First-principles data

## T2-MgAl2C2 (P-3m1), -1.6% biaxial strain in the (11-20) plane
PBEsol results
relative change in the (11-20) interplanar spacing: 0.697 %

## Ca2PI (R-3m, no. 166), ε_biax = -2.4% in the (11-20) plane
PBEsol results
relative change in the (11-20) interplanar spacing: 1.400 %